Formula & Symmetry & Functional & Result & experiment \\
\hline
Ga₃IrS₃ (gallium iridium sulfide) & No. 8 & hybrid DFT (HSE06) & theoretical smallest direct gap 2.98 eV & - \\
K2CaZrO4 & C2/m & hybrid DFT (HSE06) & theoretical smallest direct gap 4.99 eV & - \\
KAgF₄ (potassium silver fluoride) & No. 140 & DFT (r2SCAN) & theoretical smallest direct gap 2.28 eV & - \\
KNH₂ & No. 11 & HSE06+D3 & theoretical smallest direct gap 3.79 eV; volumetric mass density 1.84 g/cm3; energy relative to competing phases -112 meV/atom & density 1.64 g/cm³ (298 K) \\
CaICl & No. 198 & DFT (r2SCAN) & theoretical smallest direct gap 5.22 eV & - \\
Ba₂CrS₂Br₂ & No. 139 & hybrid DFT (HSE06) & theoretical smallest direct gap 2.71 eV & - \\
CaNb₂O₄ (calcium niobium oxide) & No. 57 & hybrid DFT (HSE06) & theoretical smallest direct gap 2.36 eV & - \\
Hg₂IBr & No. 107 & hybrid DFT (HSE06) & theoretical smallest direct gap 2.89 eV & - \\